Computed values

SrLaAlO4 (strontium lanthanum aluminate) (space group P212121, orthorhombic) / r2SCAN meta-GGA / crystallographic density Dx: 5.25 g/cm³ / energy above the convex hull of competing phases: 34 meV atom⁻¹ / E_coh per atom: 6.36 eV per atom; vs expt.: SrLaAlO4 (tetragonal, I4/mmm): density = 5.93 g/cm³
SnTiO4 (space group P-421m, tetragonal) / r2SCAN meta-GGA / crystallographic density Dx: 5.67 g/cm³ / E_coh per atom: 5.79 eV per atom
Sc5Pt2 (space group Ibam) / r2SCAN meta-GGA / crystallographic density Dx: 7.12 g/cm³ / energy above the convex hull of competing phases: 25 meV atom⁻¹ / E_coh per atom: 5.37 eV per atom / electronic density of states at the Fermi level N(EF): 0.93 per eV per atom
ZnMg2S3 (space group Cmc21, orthorhombic) / r2SCAN meta-GGA / crystallographic density Dx: 2.69 g/cm³ / energy above the convex hull of competing phases: 24 meV atom⁻¹ / E_coh per atom: 3.71 eV per atom
PtTh4Te4 (space group P4/mcc) / r2SCAN meta-GGA / crystallographic density Dx: 9.06 g/cm³ / energy above the convex hull of competing phases: 188 meV atom⁻¹ / E_coh per atom: 5.46 eV per atom / electronic density of states at the Fermi level N(EF): 0.73 per eV per atom
Mo8IrSc15O48 (space group Fmm2, orthorhombic) / r2SCAN meta-GGA / crystallographic density Dx: 4.76 g/cm³ / energy above the convex hull of competing phases: 55 meV atom⁻¹ / E_coh per atom: 6.41 eV per atom
GaPtSe (space group Pca21, orthorhombic) / r2SCAN meta-GGA / crystallographic density Dx: 10.09 g/cm³ / energy above the convex hull of competing phases: 169 meV atom⁻¹ / E_coh per atom: 4.15 eV per atom / electronic density of states at the Fermi level N(EF): 0.63 per eV per atom
Ti5Re4Zn (space group P4/mmm) / r2SCAN meta-GGA / crystallographic density Dx: 11.53 g/cm³ / energy above the convex hull of competing phases: 30 meV atom⁻¹ / E_coh per atom: 5.93 eV per atom / electronic density of states at the Fermi level N(EF): 0.74 per eV per atom
Ba5As3O12F (space group P63/m, hexagonal) / r²SCAN+rVV10 / crystallographic density Dx: 5.09 g/cm³ / energy above the convex hull of competing phases: 13 meV atom⁻¹ / E_coh per atom: 5.33 eV per atom
ordered Ga0.75Al0.25Sb (space group P-43m, cubic) / r²SCAN+rVV10 / crystallographic density Dx: 5.23 g/cm³ / energy above the convex hull of competing phases: 2 meV atom⁻¹ / E_coh per atom: 3.20 eV per atom
Co5Fe2 (space group C2/m, monoclinic) / r2SCAN meta-GGA / crystallographic density Dx: 8.59 g/cm³ / energy above the convex hull of competing phases: 11 meV atom⁻¹ / E_coh per atom: 4.82 eV per atom / electronic density of states at the Fermi level N(EF): 0.70 per eV per atom
SnCu2Se2S (space group Cc, monoclinic) / r2SCAN meta-GGA / crystallographic density Dx: 5.45 g/cm³ / energy above the convex hull of competing phases: 32 meV atom⁻¹ / E_coh per atom: 3.52 eV per atom
CrAl24Ga7N32 (space group Cm, monoclinic) / r2SCAN meta-GGA / crystallographic density Dx: 3.98 g/cm³ / energy above the convex hull of competing phases: 31 meV atom⁻¹ / E_coh per atom: 5.47 eV per atom
NaGdPd6O8 (space group Pm-3) / r2SCAN meta-GGA / crystallographic density Dx: 8.21 g/cm³ / energy above the convex hull of competing phases: -33 meV atom⁻¹ / E_coh per atom: 4.52 eV per atom / electronic density of states at the Fermi level N(EF): 0.14 per eV per atom
Mn8Sr13O30 (space group P-1, triclinic) / r²SCAN+U / crystallographic density Dx: 4.97 g/cm³ / energy above the convex hull of competing phases: 47 meV atom⁻¹
Ni5Ge3 (space group P-62m) / r2SCAN meta-GGA / crystallographic density Dx: 8.65 g/cm³ / energy above the convex hull of competing phases: 37 meV atom⁻¹ / E_coh per atom: 4.60 eV per atom / electronic density of states at the Fermi level N(EF): 0.55 per eV per atom
VIn3O7 (space group Cmcm, orthorhombic) / r2SCAN meta-GGA / crystallographic density Dx: 6.40 g/cm³ / energy above the convex hull of competing phases: 66 meV atom⁻¹ / E_coh per atom: 4.91 eV per atom
NaNd4Se5 (space group I4/m) / r2SCAN meta-GGA / crystallographic density Dx: 6.23 g/cm³ / energy above the convex hull of competing phases: 2 meV atom⁻¹ / electronic density of states at the Fermi level N(EF): 0.32 per eV per atom
NbBO4 (space group I-4, tetragonal) / r2SCAN meta-GGA / crystallographic density Dx: 2.62 g/cm³ / energy above the convex hull of competing phases: 161 meV atom⁻¹ / E_coh per atom: 6.63 eV per atom; vs expt.: NbBO4 (zircon type, I41/amd): density = 5.27 g/cm³ (X-ray density)
K2Ni12As7 (space group P-6) / GGA-PBEsol / crystallographic density Dx: 7.51 g/cm³ / energy above the convex hull of competing phases: 69 meV atom⁻¹ / electronic density of states at the Fermi level N(EF): 0.62 per eV per atom
RbFeMo2O8 (rubidium iron molybdate) (space group P-3, trigonal) / r²SCAN+U+rVV10 / crystallographic density Dx: 3.96 g/cm³
hexagonal close-packed technetium / r²SCAN+rVV10 / crystallographic density Dx: 11.53 g/cm³ / energy above the convex hull of competing phases: 0 meV atom⁻¹ / E_coh per atom: 6.65 eV per atom / electronic density of states at the Fermi level N(EF): 0.89 per eV per atom; vs expt.: density = 11.5 g/cm³ (hex), cohesive energy = 678 kJ/mol (sublimation enthalpy at 298 K)
Cu2Ta (space group P6/mmm, hexagonal) / r2SCAN meta-GGA / crystallographic density Dx: 12.65 g/cm³ / energy above the convex hull of competing phases: 30 meV atom⁻¹ / E_coh per atom: 5.22 eV per atom / electronic density of states at the Fermi level N(EF): 0.30 per eV per atom
PtNi7Si8 (space group P-1, triclinic) / r²SCAN+rVV10 / crystallographic density Dx: 7.04 g/cm³ / energy above the convex hull of competing phases: 6 meV atom⁻¹ / E_coh per atom: 5.45 eV per atom / electronic density of states at the Fermi level N(EF): 0.26 per eV per atom